Calculated properties

formula; symmetry; theory; calculated energy gap [eV]
HfLi₂Na₂S₂O₂; No. 12; hybrid DFT (HSE06); 2.9